Simulation summary

crystal  space group  system  functional  remark  result
Co2PtNiSi4  Pm  -  PBE  -  mean density of states in a window of roughly ±0.2 eV centred on EF 0.276 states/eV per atom
ellisite (Tl₃AsS₃)  -  at 6 GPa  r²SCAN  -  volumetric change -15.45 %
GaAlP2  R3m  -  PET-MAD-S 1.6 (machine-learned potential)  without LO-TO splitting  ω_max(Γ) 435 cm-1
La₂CdMoO₆  R-3, No. 148  -2% biaxial strain in the (0001) plane  PBEsol  -  calculated bandgap 0.00 eV